DFT results

BaCaBi (I4/mmm) was studied in r²SCAN+rVV10, where its density equals 5.50 g cm⁻³, its energy above the lowest-energy combination of other phases equals -56 meV atom⁻¹, its crystal binding energy relative to isolated atoms equals 3.38 eV/atom and its DOS at the Fermi level equals 0.13 per eV per atom.
ordered In0.5Al0.5N (Pmc2_1) was studied in DFT-r2SCAN, where its density equals 5.52 g cm⁻³, its energy above the lowest-energy combination of other phases equals 39 meV atom⁻¹ and its crystal binding energy relative to isolated atoms equals 4.72 eV/atom.
Hg7Cd24TaTe32 (P-42m) was studied in r²SCAN+rVV10, where its density equals 6.25 g cm⁻³, its energy above the lowest-energy combination of other phases equals 52 meV atom⁻¹, its crystal binding energy relative to isolated atoms equals 2.35 eV/atom and its DOS at the Fermi level equals 0.08 per eV per atom.
Within DFT-r2SCAN, Sr3GeN3 (R-3) is found to have a density of 4.73 g cm⁻³, an energy above the lowest-energy combination of other phases of -2 meV atom⁻¹ and a crystal binding energy relative to isolated atoms of 4.18 eV/atom.
CuBe2GaTe4 (I-42m) was studied in r²SCAN+rVV10, where its density equals 5.58 g cm⁻³, its energy above the lowest-energy combination of other phases equals 18 meV atom⁻¹ and its crystal binding energy relative to isolated atoms equals 3.49 eV/atom.
Ag2HgGeSeS3 (Cm) was studied in DFT-r2SCAN, where its density equals 5.77 g cm⁻³, its energy above the lowest-energy combination of other phases equals 12 meV atom⁻¹ and its crystal binding energy relative to isolated atoms equals 2.95 eV/atom.
SnSbTe3 (R-3) was studied in r²SCAN+rVV10, where its density equals 5.99 g cm⁻³, its energy above the lowest-energy combination of other phases equals 58 meV atom⁻¹ and its crystal binding energy relative to isolated atoms equals 2.88 eV/atom.
Nb5Ga3 (I4/mcm) was studied in DFT-r2SCAN, where its density equals 8.32 g cm⁻³, its energy above the lowest-energy combination of other phases equals 9 meV atom⁻¹, its crystal binding energy relative to isolated atoms equals 5.48 eV/atom and its DOS at the Fermi level equals 0.53 per eV per atom.
Sn8Ge7MoF48 (Fmmm) was studied in r²SCAN0, where its density equals 3.52 g cm⁻³ and its energy above the lowest-energy combination of other phases equals 54 meV atom⁻¹.
Within DFT-r2SCAN, FeAlSi2 (Cmcm) is found to have a density of 4.51 g cm⁻³, an energy above the lowest-energy combination of other phases of 68 meV atom⁻¹, a crystal binding energy relative to isolated atoms of 4.56 eV/atom and a DOS at the Fermi level of 0.37 per eV per atom.
Sm16IrZn7Sb32 (I-42m) was studied in r²SCAN+rVV10, where its density equals 7.77 g cm⁻³, its energy above the lowest-energy combination of other phases equals 28 meV atom⁻¹ and its DOS at the Fermi level equals 0.32 per eV per atom.
Within DFT-r2SCAN, Na3Ba9Pd2 (P-3m1) is found to have a density of 3.33 g cm⁻³, an energy above the lowest-energy combination of other phases of 14 meV atom⁻¹, a crystal binding energy relative to isolated atoms of 2.33 eV/atom and a DOS at the Fermi level of 0.82 per eV per atom.
Within r²SCAN+rVV10, rhombohedral bismuth telluride (no spin) is found to have a density of 7.56 g cm⁻³ and a crystal binding energy relative to isolated atoms of 2.77 eV/atom. When Bi2Te3 (R-3m) is measured, the cohesive energy is 2.34 eV per atom (heats of formation). When Bi2Te3 (tellurobismuthite, Bi2Te2S type, R-3m) is measured, the density is 7.862 g/cm³ (298 K, X-ray diffraction).
Ag16Mg7CdO32 (I-4) was studied in DFT-r2SCAN, where its density equals 6.47 g cm⁻³, its energy above the lowest-energy combination of other phases equals 80 meV atom⁻¹ and its crystal binding energy relative to isolated atoms equals 3.47 eV/atom.
Within r²SCAN+rVV10, defect chalcopyrite zinc thiogallate is found to have a density of 3.84 g cm⁻³, an energy above the lowest-energy combination of other phases of -32 meV atom⁻¹ and a crystal binding energy relative to isolated atoms of 3.76 eV/atom. Measurements on it find a density of 3.8 g/cm³ (defect chalcopyrite, structure assignment uncertain).
Within DFT-r2SCAN, Hf4Ru12C3 (P4/mmm) is found to have a density of 12.47 g cm⁻³, an energy above the lowest-energy combination of other phases of 64 meV atom⁻¹, a crystal binding energy relative to isolated atoms of 6.89 eV/atom and a DOS at the Fermi level of 0.52 per eV per atom.
ordered Cd0.2Zn0.8Te (P3m1) was studied in r²SCAN+rVV10, where its density equals 5.73 g cm⁻³, its energy above the lowest-energy combination of other phases equals 18 meV atom⁻¹ and its crystal binding energy relative to isolated atoms equals 2.57 eV/atom.
Within DFT-r2SCAN, Na15AgPt8H16F64 (C2) is found to have a density of 4.51 g cm⁻³, an energy above the lowest-energy combination of other phases of 0 meV atom⁻¹ and a crystal binding energy relative to isolated atoms of 3.60 eV/atom.
Within DFT-r2SCAN, Nb54P (P4/mmm) (no spin) is found to have a density of 8.43 g cm⁻³, a crystal binding energy relative to isolated atoms of 6.39 eV/atom and a DOS at the Fermi level of 1.258 per eV per atom.
CaCd2P2 (P-3m1) was studied in r²SCAN+rVV10, where its density equals 4.92 g cm⁻³, its energy above the lowest-energy combination of other phases equals -110 meV atom⁻¹ and its crystal binding energy relative to isolated atoms equals 3.12 eV/atom. As measured, it has a density of 4.87 g/cm³ (CaAl2Si2 type, X-ray density, X-ray diffraction).
Within DFT-r2SCAN, Mg4Ag3Al (Im-3m) is found to have a density of 5.10 g cm⁻³, an energy above the lowest-energy combination of other phases of 45 meV atom⁻¹, a crystal binding energy relative to isolated atoms of 2.52 eV/atom and a DOS at the Fermi level of 0.26 per eV per atom.
Ga2Te5 (C2/m) was studied in DFT-r2SCAN, where its density equals 5.25 g cm⁻³, its energy above the lowest-energy combination of other phases equals -7 meV atom⁻¹ and its crystal binding energy relative to isolated atoms equals 2.72 eV/atom. Measurements on Ga2Te5 (tetragonal, I4/m) find a density of 5.85 g/cm³.
Within DFT-r2SCAN, h-yttrium indium oxide is found to have a density of 5.97 g cm⁻³, an energy above the lowest-energy combination of other phases of 4 meV atom⁻¹ and a crystal binding energy relative to isolated atoms of 5.87 eV/atom.
Within DFT-r2SCAN, ThP2S6 (P4_2/m) is found to have a density of 3.30 g cm⁻³, an energy above the lowest-energy combination of other phases of -30 meV atom⁻¹ and a crystal binding energy relative to isolated atoms of 4.37 eV/atom.
TiZn2Ge (P4/mmm) was studied in DFT-PBEsol, where its density equals 7.23 g cm⁻³, its energy above the lowest-energy combination of other phases equals 18 meV atom⁻¹ and its DOS at the Fermi level equals 0.30 per eV per atom.
ScW(PO4)3 (R-3) was studied in DFT-r2SCAN, where its density equals 3.55 g cm⁻³, its energy above the lowest-energy combination of other phases equals 0 meV atom⁻¹ and its crystal binding energy relative to isolated atoms equals 5.91 eV/atom.
Within r²SCAN+rVV10, In2(CN2)3 (R-3c) is found to have a density of 3.80 g cm⁻³, an energy above the lowest-energy combination of other phases of 1 meV atom⁻¹ and a crystal binding energy relative to isolated atoms of 5.27 eV/atom.
MgZn2O3 (Immm) was studied in DFT-r2SCAN, where its density equals 5.33 g cm⁻³, its energy above the lowest-energy combination of other phases equals 364 meV atom⁻¹ and its crystal binding energy relative to isolated atoms equals 3.90 eV/atom.
Within DFT-r2SCAN, Sr3Ti3O8 (C2/m) is found to have a density of 4.92 g cm⁻³, an energy above the lowest-energy combination of other phases of 46 meV atom⁻¹, a crystal binding energy relative to isolated atoms of 6.28 eV/atom and a DOS at the Fermi level of 0.21 per eV per atom.
Within r²SCAN+rVV10, PrOBr (praseodymium oxybromide) (P4/nmm) is found to have a density of 6.33 g cm⁻³ and an energy above the lowest-energy combination of other phases of -164 meV atom⁻¹.
Within DFT-r2SCAN, Be32Se31I (P-43m) is found to have a density of 4.27 g cm⁻³, an energy above the lowest-energy combination of other phases of 42 meV atom⁻¹, a crystal binding energy relative to isolated atoms of 4.03 eV/atom and a DOS at the Fermi level of 0.07 per eV per atom.
La3Sb2S (Fddd) was studied in rev-vdW-DF2, where its density equals 6.14 g cm⁻³, its energy above the lowest-energy combination of other phases equals 34 meV atom⁻¹ and its DOS at the Fermi level equals 0.38 per eV per atom.